Calculated properties

the (50-53) twin boundary in WC-type TaN was studied in DFT-r2SCAN (remark: not checked against measurements; a lower structure may exist), where its work of separation to the crystal's plain, relaxed faces equals 3.59 J/m².